Q: What does PBE0-D3(BJ) give for the gas-phase reaction InCl2(acac) → InCl2 + acac (acac: acetylacetonato)?
A: The interatomic distance from indium to the oxygen atom of the leaving ligand in the reactant is 2.092 Å, the total Wiberg-Mayer bond order to the leaving ligand is 0.90, the sum of Bader atomic charges over the leaving ligand in the reactant is -0.62 e and the electronic dissociation energy to unrelaxed fragments is 425 kJ mol⁻¹.

Task: estimate the PBE0-D3(BJ) result for the gas-phase reaction In(OH)3 → In(OH)2 + OH.
Answer: interatomic distance from indium to the oxygen atom of the leaving ligand in the reactant 1.974 Å, total Wiberg-Mayer bond order to the leaving ligand 0.80, inverse compliance constant of the breaking bond 309 N/m, sum of Bader atomic charges over the leaving ligand in the reactant -0.61 e and electronic dissociation energy to unrelaxed fragments 347 kJ mol⁻¹

Task: estimate the PBE0-D3(BJ) result for the gas-phase reaction In(OtBu) → In + OtBu.
Answer: interatomic distance from indium to the oxygen atom of the leaving ligand in the reactant 2.012 Å, total Wiberg-Mayer bond order to the leaving ligand 0.87, inverse compliance constant of the breaking bond 211 N/m, sum of Bader atomic charges over the leaving ligand in the reactant -0.70 e and electronic dissociation energy to unrelaxed fragments 352 kJ mol⁻¹

Task: estimate the PBE0-D3(BJ) result for the gas-phase reaction InMe2(OiPr) → InMe2 + OiPr.
Answer: interatomic distance from indium to the oxygen atom of the leaving ligand in the reactant 2.009 Å, total Wiberg-Mayer bond order to the leaving ligand 0.75, inverse compliance constant of the breaking bond 260 N/m, sum of Bader atomic charges over the leaving ligand in the reactant -0.68 e and electronic dissociation energy to unrelaxed fragments 349 kJ mol⁻¹

Q: What does PBE0-D3(BJ) give for the gas-phase reaction In(dmae)3 → In(dmae)2 + dmae (dmae: 2-dimethylaminoethoxo)?
A: The interatomic distance from indium to the oxygen atom of the leaving ligand in the reactant is 2.046 Å, the interatomic distance from indium to the nitrogen atom of the leaving ligand in the reactant is 2.612 Å, the total Wiberg-Mayer bond order to the leaving ligand is 0.83, the sum of Bader atomic charges over the leaving ligand in the reactant is -0.63 e and the electronic dissociation energy to unrelaxed fragments is 365 kJ mol⁻¹.

Q: What does PBE0-D3(BJ) give for the gas-phase reaction In(acac) → In + acac (acac: acetylacetonato)?
A: The interatomic distance from indium to the oxygen atom of the leaving ligand in the reactant is 2.236 Å, the total Wiberg-Mayer bond order to the leaving ligand is 0.85, the sum of Bader atomic charges over the leaving ligand in the reactant is -0.76 e and the electronic dissociation energy to unrelaxed fragments is 446 kJ mol⁻¹.

Task: estimate the PBE0-D3(BJ) result for the gas-phase reaction In(NMe2)(OiPr)2 → In(NMe2)(OiPr) + OiPr.
Answer: interatomic distance from indium to the oxygen atom of the leaving ligand in the reactant 1.989 Å, total Wiberg-Mayer bond order to the leaving ligand 0.76, inverse compliance constant of the breaking bond 271 N/m, sum of Bader atomic charges over the leaving ligand in the reactant -0.61 e and electronic dissociation energy to unrelaxed fragments 301 kJ mol⁻¹

Task: estimate the PBE0-D3(BJ) result for the gas-phase reaction InCl2(O2CH) → InCl2 + O2CH.
Answer: interatomic distance from indium to the oxygen atom of the leaving ligand in the reactant 2.190 Å, total Wiberg-Mayer bond order to the leaving ligand 0.74, sum of Bader atomic charges over the leaving ligand in the reactant -0.64 e and electronic dissociation energy to unrelaxed fragments 406 kJ mol⁻¹

Task: estimate the PBE0-D3(BJ) result for the gas-phase reaction In(OH)2 → In(OH) + OH.
Answer: interatomic distance from indium to the oxygen atom of the leaving ligand in the reactant 2.004 Å, total Wiberg-Mayer bond order to the leaving ligand 0.86, inverse compliance constant of the breaking bond 255 N/m, sum of Bader atomic charges over the leaving ligand in the reactant -0.59 e and electronic dissociation energy to unrelaxed fragments 185 kJ mol⁻¹

Task: estimate the PBE0-D3(BJ) result for the gas-phase reaction InMe2(dmae) → InMe2 + dmae (dmae: 2-dimethylaminoethoxo).
Answer: interatomic distance from indium to the oxygen atom of the leaving ligand in the reactant 2.065 Å, interatomic distance from indium to the nitrogen atom of the leaving ligand in the reactant 2.390 Å, total Wiberg-Mayer bond order to the leaving ligand 0.92, sum of Bader atomic charges over the leaving ligand in the reactant -0.62 e and electronic dissociation energy to unrelaxed fragments 415 kJ mol⁻¹